Calculated properties

Calculations on NiRh2 (Immm) with PBEsol (remark: without LO-TO splitting) yield a maximum zone-center phonon frequency (no LO-TO splitting) of 234 cm^-1.

Calculations on SrPtSeO6 (P312) with MACE-MPA-0 (machine-learned potential) (remark: without LO-TO splitting) yield a maximum zone-center phonon frequency (no LO-TO splitting) of 609 cm^-1.

Calculations on cubic Sr$_{4}$In$_{6}$O$_{12}$Te (I$\bar{4}$3m, cubic) with r2SCAN (remark: without LO-TO splitting) yield a maximum zone-center phonon frequency (no LO-TO splitting) of 675 cm^-1.

Calculations on Cd4SrO5 (I4/m) with WC (remark: without LO-TO splitting) yield a maximum zone-center phonon frequency (no LO-TO splitting) of 439 cm^-1.

Calculations on tetragonal BaMg$_{3}$La$_{2}$ (P4/mmm, tetragonal) with PBEsol (remark: without LO-TO splitting) yield a maximum zone-center phonon frequency (no LO-TO splitting) of 202 cm^-1.

Calculations on rhombohedral KRhSe$_{2}$ (R3m, rhombohedral) with HSE12 (remark: without LO-TO splitting) yield a maximum zone-center phonon frequency (no LO-TO splitting) of 256 cm^-1.

Calculations on tetragonal Lu$_{2}$Zr$_{2}$Ag (I4/mmm, tetragonal) (on the lattice of Sc2Zr2Ag) with SevenNet-0 (machine-learned potential) (remark: without LO-TO splitting) yield a maximum zone-center phonon frequency (no LO-TO splitting) of 150 cm^-1.

Calculations on CoAuCu (P3m1) (+2% biaxial strain in the (11-20) plane) with PBEsol (remark: without LO-TO splitting) yield a maximum zone-center phonon frequency (no LO-TO splitting) of 234 cm^-1.

Calculations on monoclinic Ba$_{2}$Ag$_{5}$LaSe$_{5}$S (Cm, monoclinic) (+1% biaxial strain in the (010) plane) with PBEsol (remark: without LO-TO splitting) yield a maximum zone-center phonon frequency (no LO-TO splitting) of 225 cm^-1.

Calculations on Sc4InAl (P-6m2) with PET-MAD-S 1.6 (machine-learned potential) (remark: without LO-TO splitting) yield a maximum zone-center phonon frequency (no LO-TO splitting) of 281 cm^-1.

Calculations on orthorhombic Hg$_{2}$Zn$_{3}$S$_{2}$Te$_{3}$ (Imm2, orthorhombic) (+2% uniaxial strain along [100], other dimensions held) with r2SCAN (remark: without LO-TO splitting) yield a maximum zone-center phonon frequency (no LO-TO splitting) of 263 cm^-1.

Calculations on monoclinic AlB$_{2}$N$_{3}$ (Cm, monoclinic) (-3% uniaxial strain along [100]) with r²SCAN+rVV10 (remark: without LO-TO splitting) yield a maximum zone-center phonon frequency (no LO-TO splitting) of 1323 cm^-1.

With MACE-MPA-0 (machine-learned potential), we obtain for CuNi4Zn5 (P4/mmm) (remark: without LO-TO splitting) a maximum zone-center phonon frequency (no LO-TO splitting) of 230 cm^-1.

Calculations on YOsGe3 (I4mm) with rev-vdW-DF2 (remark: without LO-TO splitting) yield a maximum zone-center phonon frequency (no LO-TO splitting) of 280 cm^-1.

With PBEsol, we obtain for orthorhombic Ag$_{2}$HgSiS$_{2}$Se$_{2}$ (Fmm2, orthorhombic) (remark: without LO-TO splitting) a maximum zone-center phonon frequency (no LO-TO splitting) of 465 cm^-1.

Calculations on orthorhombic Hf$_{2}$ZrTiSi$_{2}$ (Fmm2, orthorhombic) with PBEsol (remark: without LO-TO splitting) yield a maximum zone-center phonon frequency (no LO-TO splitting) of 376 cm^-1.

With HSE06, we obtain for tetra-auricupride (AuCu) (-2.4% uniaxial strain along [001], other dimensions held) (remark: without LO-TO splitting) a maximum zone-center phonon frequency (no LO-TO splitting) of 198 cm^-1.

Calculations on monoclinic Mo$_{4}$S$_{5}$Se$_{3}$ (Pm, monoclinic) with r²SCAN+rVV10 (remark: without LO-TO splitting) yield a maximum zone-center phonon frequency (no LO-TO splitting) of 459 cm^-1.

With PBEsol, we obtain for rhombohedral LaScAsTe (R3m, rhombohedral) (remark: without LO-TO splitting) a maximum zone-center phonon frequency (no LO-TO splitting) of 234 cm^-1.

With HSE06, we obtain for CdSb2 (P-3m1) (remark: without LO-TO splitting) a maximum zone-center phonon frequency (no LO-TO splitting) of 144 cm^-1.

With Stillinger-Weber (force field), we obtain for trigonal CdHg$_{5}$Te$_{6}$ (P3m1, trigonal) (remark: without LO-TO splitting) a maximum zone-center phonon frequency (no LO-TO splitting) of 198 cm^-1.

With PBEsol, we obtain for hexagonal Ru$_{2}$Ag (P$\bar{6}$m2, hexagonal) (remark: without LO-TO splitting) a maximum zone-center phonon frequency (no LO-TO splitting) of 291 cm^-1.

Calculations on Ca3Cu2Zn2P4 (P-3m1) (-1.5% uniaxial strain along [0001]) with PET-MAD-S 1.6 (machine-learned potential) (remark: without LO-TO splitting) yield a maximum zone-center phonon frequency (no LO-TO splitting) of 314 cm^-1.

Calculations on orthorhombic MoZrTa$_{2}$Si$_{2}$ (Fmm2, orthorhombic) with PET-MAD-S 1.6 (machine-learned potential) (remark: without LO-TO splitting) yield a maximum zone-center phonon frequency (no LO-TO splitting) of 393 cm^-1.

With HSE06, we obtain for orthorhombic SnAlF$_{5}$ (Immm, orthorhombic) (remark: without LO-TO splitting) a maximum zone-center phonon frequency (no LO-TO splitting) of 604 cm^-1.

With PBEsol, we obtain for CaYPt4Zn2 (P-6m2) (remark: without LO-TO splitting) a maximum zone-center phonon frequency (no LO-TO splitting) of 232 cm^-1.

Calculations on hexagonal ZnNb$_{2}$B$_{6}$ (P6/mmm, hexagonal) with HSE06 (remark: without LO-TO splitting) yield a maximum zone-center phonon frequency (no LO-TO splitting) of 891 cm^-1.

With LDA, we obtain for cubic ScRh$_{2}$In (Fm$\bar{3}$m, cubic) (remark: without LO-TO splitting) a maximum zone-center phonon frequency (no LO-TO splitting) of 239 cm^-1.

Calculations on K2MgGeTe4 (I-42m) (on the lattice of K2MgSnTe4) with PET-OMAD-S (machine-learned potential) (remark: without LO-TO splitting) yield a maximum zone-center phonon frequency (no LO-TO splitting) of 254 cm^-1.

With r2SCAN, we obtain for CaY2SnO6 (R3) (remark: without LO-TO splitting) a maximum zone-center phonon frequency (no LO-TO splitting) of 602 cm^-1.

Calculations on tetragonal InPb (P4/mmm, tetragonal) (on the lattice of InSn) with HISS (remark: without LO-TO splitting) yield a maximum zone-center phonon frequency (no LO-TO splitting) of 83 cm^-1.

Calculations on orthorhombic V$_{2}$Cu (Fmmm, orthorhombic) (on the lattice of V2Pd) with HSE06 (remark: without LO-TO splitting) yield a maximum zone-center phonon frequency (no LO-TO splitting) of 298 cm^-1.